Calculated properties

VWCo2Sb2 (P-4m2) by optB86b-vdW+SOC => net magnetization 0.48 μ_B/atom
GaInCdSe₂Te₂ (C2, No. 5) by OFR2 => atomic volume 30.3 Å³ per atom